First-principles data

Task: estimate the r²SCAN + defect scattering theory result for P on Ni's site in Ni2Si [Pnma] (the 4c Ni site whose nearest neighbor is Si at 2.29 Å) (remark: not checked against measurements).
Answer: average residual resistivity per at.% over crystal directions, dilute limit 30.5 μΩ cm per at.%, dρ_0,a/dc (c → 0) 27.6 μΩ cm per at.%, Δρ_0,b/c in the dilute limit 29.7 μΩ cm per at.% and c-axis residual resistivity per atomic percent in the dilute limit 34.2 μΩ cm per at.%

Q: What does transition-state theory on ωB97M(2)//PBE0-D3(BJ) give for the gas-phase reaction Si(NEtMe)4 → Si(NHMe)(NEtMe)3 + C2H4 (remark: not checked against measurements)?
A: The log10 of the high-pressure-limit rate constant in s⁻¹ at 200 °C is -19.0, the log10 of the high-pressure-limit rate constant in s⁻¹ at 300 °C is -13.4 and the log10 of the high-pressure-limit rate constant in s⁻¹ at 400 °C is -9.4.

Q: What does LAK with a full core hole on r²SCAN geometries give for an O atom (neighbours In at 2.07 Å (which has 5 O), In at 2.12 Å (6 O), In at 2.23 Å (5 O), In at 2.28 Å (5 O); 2.43 Å from the defect) at an O vacancy (charge +2; the missing O was bonded to 3 In; nearest metals In at 2.1 Å, In at 2.4 Å, In at 2.5 Å, Ga at 3.1 Å and Zn at 3.5 Å) in amorphous In-Ga-Zn oxide (In:Ga:Zn = 5:1:3) (1 eV broadening, energy scale calibrated to ZnO's measured peak) (remark: not checked against measurements; a learned potential made the glass)?
A: The absolute height of the 1st of 4 peaks in the oxygen K-edge absorption spectrum is 0.87 Mb, the O K-edge XAS peak cross-section (peak 2 of 4) is 0.67 Mb, the O K-edge XAS peak height (absolute cross section, 3rd of 4 peaks) is 0.57 Mb and the O K-edge XAS intensity at the top of peak 4 of 4 (as a cross section) is 0.53 Mb.

Q: What does harmonic transition-state theory on r²SCAN+rVV10//rev-vdW-DF2 give for NH2* → NH* + H* on Al/Ir-terminated IrAl(110) (remark: the same calculation in rev-vdW-DF2 missed its lab check on barriers)?
A: The base-10 logarithm of the forward reaction rate constant in s⁻¹ at 200 °C is 4.2, the base-10 logarithm of the forward reaction rate constant in s⁻¹ at 300 °C is 5.8, the base-10 logarithm of the forward reaction rate constant in s⁻¹ at 400 °C is 6.9 and the log10(k_rev/s⁻¹) at 300 °C, per site at unit coverages is 1.7.

Task: estimate the LAK on r²SCAN geometries result for Ge-site-doped SiGe (F-43m) with 7.3×10²⁰ Ga atoms per cm³ (3.12% of that sublattice) (atomically ordered alloy, neutral dopants on a regular lattice, r2SCAN cell of the dopant-free crystal, SOC off) (remark: not checked against measurements).
Answer: no. of itinerant holes per dopant atom 1

Task: estimate the DFT (r2SCAN) result for an In atom (neighbours O at 2.04, 2.10, 2.16, 2.22 and 2.34 Å; nearest metal Ga at 3.16 Å; 2.38 Å from the defect) at an O vacancy (charge +1; the missing O was bonded to 3 In and 1 Ga; nearest metals Ga at 1.8 Å, In at 2.3 Å, In at 2.4 Å, In at 3.2 Å and In at 3.7 Å) in amorphous In-Ga oxide (In:Ga = 3:1) (remark: not checked against measurements; a learned potential made the glass; it may ionize in a larger cell; this method's Ga and In couplings were 30 to 70% too small in two measured radicals; the isotropic part lacks core polarization; this form is never the stable one in HSE06).
Answer: a_iso(¹¹⁵In) 278 MHz, ¹¹⁵In HFCC (smallest-magnitude principal component) 269 MHz, principal value of A(¹¹⁵In) with the second-largest magnitude 272 MHz and largest-magnitude principal value of the ¹¹⁵In hyperfine tensor 293 MHz

Task: estimate the RPBE on r²SCAN+rVV10 geometries result for Ni single atom on freestanding 1H-MoS2 (monolayer) with a 21.8° tilt grain boundary of 5-7 dislocation cores and Mo-Mo bonds (remark: not checked against measurements; assumes that the spin changes freely; leaving the opening costs more).
Answer: through-sheet diffusion barrier from where the atom lands 1.11 eV

Task: estimate the hybrid DFT (HSE06) result for an O vacancy with added N near the interface of amorphous HfO2 on amorphous InGa3Zn2O8 (5.8 Å into the amorphous HfO2 from interface 1) (remark: one site in one model; one charge is only metastable; includes a wider rearrangement of the stack; this method missed its lab check).
Answer: +2/+1 trap level above the valence band edge of amorphous InGa3Zn2O8 3.02 eV

Q: What does LC-ωPBE-D3(BJ)/SMD//B3LYP-D4 give for the aqueous cleavage of the Si-O bond of Si(CH=CH2)(OH)2-OSiH3 (a cluster model of a low-k film or a silane's monolayer) by H3PO4 (3 further explicit waters, etchant at 1 mol/L, associative path) (remark: this method missed its lab check)?
A: The ΔG of the reactant complex vs. separated reactants (25 °C) is 20.5 kJ mol⁻¹, the Gibbs free energy of the first transition state (Si-O bond formation) relative to the separated reactants at 25 °C is 58.1 kJ mol⁻¹, the ΔG(INT1, adduct) at 25 °C relative to separated reactants is 53.6 kJ mol⁻¹, the G_rel of the 2nd TS (H transfer, 25 °C, reference: reactants at infinite separation) is 80.7 kJ mol⁻¹, the relative Gibbs energy of the adduct INT2 (25 °C, separated reactants as zero) is 67.7 kJ mol⁻¹ and the ΔG_PC relative to isolated reactants (T = 25 °C) is 20.2 kJ mol⁻¹.

Task: estimate the r²SCAN+rVV10 result for HCl adsorbed on β-Si3N4(10-10) with 4.5 NH2 and 4.5 NH per nm² (coverage 0.76 per nm², reacted: split into Cl (unbound) and H (on N), 1 Cl-H bond opened) (remark: not checked against measurements; other products may be lower).
Answer: reactive chemisorption energy, gas-phase reference (negative = exothermic) -1.52 eV

Task: estimate the r²SCAN ΔSCF on r²SCAN+rVV10 geometries result for a surface Ir atom (bonded to O and 9 Ir, and to C of the adsorbate; 1.2 Å below the adsorbate-free surface's top heavy atom; one of 2 alike) beside reacted Mo(CO)6 (split into C5MoO5 (on Ir and O) and CO (on Ir)) on Ir(111), with a quarter layer of O in fcc hollows (2×2) (coverage 0.98 per nm²) (remark: its lab check passed, but had no case like this; other products may be lower).
Answer: Ir 4f7/2 core-level binding energy relative to E_F (calibrated against one experimental peak) 60.74 eV, Ir 4f7/2 chemical shift referenced to the substrate's own Ir 4f7/2 line -0.07 eV, initial-state contribution to the Ir 4f7/2 core-level shift relative to the substrate peak -0.16 eV and final-state contribution to the Ir 4f7/2 core-level shift relative to the substrate peak 0.09 eV

Q: What does r²SCAN ΔSCF on r²SCAN+rVV10 geometries give for a surface Ti atom (bonded to 8 Si, and to N of the adsorbate; 0.2 Å above the adsorbate-free surface's top heavy atom; one of 2 alike) beside intact adsorbed SiH2(NEt2)2 on clean C54-TiSi2(001) (areal coverage of 0.64 per square nanometer) (remark: its lab check passed, but had no case like this; the thin slab distorts; the surface is metastable, as it has a lower form; partly dissociated, with a bond stretched by over 18%)?
A: The Ti 2p3/2 chemical shift referenced to the substrate's own Ti 2p3/2 line is 0.79 eV, the initial-state contribution to the Ti 2p3/2 core-level shift relative to the substrate peak is 1.10 eV and the final-state contribution to the Ti 2p3/2 core-level shift relative to the substrate peak is -0.31 eV.

Task: estimate the optB88-vdW//rev-vdW-DF2 result for the reaction Mo(N(CH3)2)3(NH2)* → Mo(N(CH3)2)2(NH2)* + N(CH3)2* on Mo/N-terminated β-Mo2N(001) (remark: the same calculation in rev-vdW-DF2 missed its lab check; the barrier may be too low, as DFT didn't follow the whole path).
Answer: activation energy (E_a) relative to the adsorbed reactant state 0.68 eV

Q: What does DFT (r2SCAN) give for an O atom (neighbours Zn at 2.10 Å (which has 4 O), In at 2.15 Å (6 O), In at 2.18 Å (6 O), In at 2.32 Å (6 O); 2.55 Å from the defect) at interstitial H (charge -1; as H on metal; nearest metals Zn at 1.8 Å, In at 2.0 Å, Zn at 2.1 Å, Ga at 3.1 Å and Ga at 3.4 Å) in a-InGaZnO4 (cooling rate 3 K/ps) (remark: such values missed their lab check; a learned potential made the glass; usually not the lowest form at this charge; includes a lasting rearrangement of the glass)?
A: The ¹⁷O quadrupolar coupling constant C_Q is 2.01 MHz and the asymmetry η_Q of the quadrupole coupling tensor is 0.70.

Q: What does RPBE-D3//r²SCAN+rVV10 give for TiCl4 on the (111) face of fluorinated bixbyite In2O3 with 10.1 F/nm² (associative (non-dissociative) adsorption at 0.56 nm⁻²) (remark: not checked against measurements; distant slab atoms move, so it may depend on the cell's size; one of several forms of this termination; at best metastable, as a reacted form is lower in r2SCAN+rVV10; a bond of the surface opens)?
A: The E_ad (negative values indicate attraction to the surface) is -1.12 eV.

Q: What does r²SCAN+rVV10//rev-vdW-DF2 give for SiH2(CH3)2 on the (110) surface of molybdenum (remark: the same calculation in rev-vdW-DF2 missed its lab check; some starts fell apart, so it may be short-lived)?
A: The adsorption energy, with more negative values meaning stronger binding is -2.41 eV and the ΔE_form with CH4, SiH4 and H2 gases as the energy reference is -1.91 eV.

Task: estimate the TASK on r²SCAN+rVV10 geometries result for 2H-stacked MoS2 (P63/mmc) in which arsenic substitutes for 2.08% of the sulfur atoms (impurity density 7.7×10²⁰ cm⁻³) (bulk layered host at its undoped r2SCAN+rVV10 lattice constants, regularly spaced neutral dopants, without spin-orbit effects) (remark: not checked against measurements).
Answer: ratio of doped to pristine band group velocity at the Fermi level, with supercell folding corrected for 0.97, spectral weight of the band crossing E_F after unfolding 90 %, As character of the band at the Fermi surface 3.4 % and band weight on replaced host atom (undoped, at FS) 0.7 %

Q: What does rev-vdW-DF2 give for iron interstitial embedded in the layer of an unsupported 2H-MoS2 monolayer (remark: the same atoms are lower as another defect; its spin or shape changed in this method; such values missed their lab check)?
A: The charge-state transition level (+/0) referenced to the VBM is 0.34 eV, the donor ionization energy (+/0) is 1.39 eV and the vacuum-referenced (+1/0) charge transition level is -5.82 eV.

Q: What does ωB97M-V/SMD//B3LYP-D4 give for Si–Si bond breaking by HF attack on Si(OH)3-SiH3 in water (cluster model for Si) (explicit solvation by 4 further H2O, 1 mol dm⁻³ etchant, associative mechanism as an alternative to the lowest route found) (remark: this method missed its lab check)?
A: The overall free-energy barrier ΔG‡ (25 °C, largest climb from the reactants or any earlier minimum) is 68.5 kJ mol⁻¹.

Task: estimate the r²SCAN+rVV10 result for free-standing monolayer h-BN with one H-functionalized pore (six-atom ring vacancy, one H at each of the 6 rim sites) and a single H2O molecule on the sheet (bound by physisorption).
Answer: out-of-plane distance of the mass center from the middle plane of the sheet 1.92 Å, lateral distance of the center of mass from the defect center 0.69 Å, angle between the line from the molecule's O to the mean of its H and the normal that points away from the sheet 51 degrees, net Bader charge on the molecule -0.01 e, minimum H(molecule)–N(membrane) separation 2.35 Å and shortest distance from the molecule's H to the sheet's H 2.11 Å

Task: estimate the r²SCAN+rVV10 result for the reaction [CH3S]* + Hf(NMe2)4 → NMe2* + [CH3S]Hf(NMe2)3 (Hf(NMe2)4 = tetrakis(dimethylamido)hafnium) at a full inhibitor layer of methanethiol (bound by MeSH → CH3S* + ½ H2; 6.1 per nm²) on bare Cu(111) slab (1.48 nm² supercell) (remark: an unconfirmed saddle).
Answer: transition-state Hf–S distance (reacting atoms) 2.63 Å, transition-state Hf–N distance (reacting atoms) 3.56 Å and transition-state N–Cu distance (reacting atoms) 1.92 Å

Task: estimate the ωB97M-V//ωB97X-D3(BJ) result for the removal of one bromine atom from an isolated TeOBr2 molecule to leave TeOBr (remark: not checked against measurements).
Answer: bond dissociation energy D_0 1.94 eV

Task: estimate the HSE06 on r²SCAN+rVV10 geometries result for polar orthorhombic (Pca21) ZrO2 with Mg on 3.12% of the cation sites and compensating vacancies on 1.56% of the O sites (stress-free, one quasi-random Zr31MgO63 cell, uniform polarization reversal with the polar and spacer layers swapping roles) (remark: not checked against measurements).
Answer: ΔE_sw (switching barrier) 39.6 meV per formula unit

Q: What does r²SCAN+rVV10 give for a single Mo adatom on the Co(0001) surface alloy with 25 at.% Cu in the outermost layer (remark: this method missed its lab check on metal adatoms; functionals disagree on its spin; the added element's arrangement is assumed)?
A: The adsorption energy relative to the free atom (negative = bound) is -3.277 eV.

Q: What does PBE0-D3(BJ) on r²SCAN+rVV10 geometries give for one N2 molecule in porous organosilicate glass (SiCOH) with two methyl groups to three Si (modelled as Si27C18O45H54) (at one cell's bottleneck, centred 2.87 Å from the nearest atom of the undisturbed glass, closest contact N to H 2.90 Å) (remark: not checked against measurements; the glass is a bond-switching model; a lower path may be missing; the top is approximate, as no saddle converged)?
A: The bottleneck energy of the easiest permeation path through the glass, relative to the permeant in vacuum is -0.14 eV and the diffusion activation energy E_D (maximum along the most favourable pathway through the glass, measured from the most stable site) is 0.05 eV.

Q: What does r²SCAN+rVV10 give for a free-standing (101) film of 8 cation layers cut from polar orthorhombic (Pca21) ZrO2 (polar axis c, with 1 × (OH⁻ added on the positive face and H⁺ added on the negative face) per 37 Å² cell) (remark: not checked against measurements)?
A: The cation layer 7–8 spacing (numbering from the +P face) is 1.639 Å.

Task: estimate the ωB97M-V//ωB97X-D3(BJ) result for gaseous RhCl2 (name: rhodium dichloride).
Answer: lowest-energy spin multiplicity 4

Q: What does hybrid DFT (HSE06) give for interstitial oxygen near the interface between amorphous Al2O3 and the underlying amorphous InGaZn4O7 (2.3 Å from interface 2 in a-Al2O3, bonded to 3 Al for q = 0 and to 3 Al for q = -2) (remark: one site in one model; a metastable level; the defect moves or rebonds away from this site; not converged with the cell's size; this method missed its lab check)?
A: The unrelaxed trap level (-1 → -2, initial-state geometry) above the valence band top of amorphous InGaZn4O7 is 3.17 eV, the relaxation energy after the vertical transition from charge -1 to -2 is 1.76 eV and the mass-weighted distortion ΔQ (-1/-2) is 3.7 amu^½ Å.

Q: What does HSE06 (partly with r²SCAN force constants) + T-matrix and Boltzmann transport give for interstitial Mg in wurtzite GaN [P63mc] (charge +2, no free-carrier scattering, 1e20 defects/cm³, averaged over directions) (remark: the same calculation in r2SCAN missed its lab check on dopants that give free carriers; the defect's scattering is probably a little low)?
A: The thermal conductivity (lattice part, 200 K) is 199 W m⁻¹ K⁻¹, the thermal conductivity (lattice part, 400 K) is 93.1 W m⁻¹ K⁻¹ and the thermal conductivity (lattice part, 600 K) is 63.8 W m⁻¹ K⁻¹.

Task: estimate the ωB97M-V//ωB97X-D3(BJ) result for the gas-phase dissociation InBr3(thf)⁻ → InBr2(thf) + Br⁻ (thf: tetrahydrofuran) (remark: not checked against measurements).
Answer: energy change on dissociation at 0 K 1.74 eV

Task: estimate the r²SCAN ΔSCF on r²SCAN+rVV10 geometries result for a C atom (bonded to O and S, and to Si of the surface) of intact adsorbed COS on bare NiSi(010), in the setting Pnma, whose b is the shortest axis (coverage 0.89 per nm²) (remark: not checked against measurements; the thin slab distorts; the surface is metastable, as it has a lower form).
Answer: C 1s CLS with the bare substrate's work function added, vs. gaseous COS (C site bonded to O and S) -5.82 eV, initial-state part of the C 1s shift (relative to C bonded to O and S in gaseous COS, after adding the adsorbate-free surface's work function) -0.43 eV and final-state (screening) part of the C 1s shift (relative to C bonded to O and S in gaseous COS, after adding the adsorbate-free surface's work function) -5.39 eV

Task: estimate the r²SCAN + a wind-force scattering model result for the jump of one host Pt atom into a neighboring Pt vacancy in Pt2Al3 [P-3m1] (4.23 Å jump with fractional vector 0.33, 0.67, 0.67) (remark: this method missed its lab check; its sign is often wrong in transition metals; the jump passes through an intermediate minimum).
Answer: K (= Z*_w·ρ, j ∥ jump direction, negative along the electron flow) -336 μΩ cm, K (= ρ·Z_wind, j ∥ c, negative along the electron flow) -223 μΩ cm and electron-wind parameter K, effective wind charge number multiplied by resistivity, current in the basal plane perpendicular to c (negative sign: push along the electron flow) -568 μΩ cm